Q: What does HSE06 hybrid DFT give for SnAgFrCl₆ (space group P312)?
A: The theoretical band gap Eg is 3.46 eV.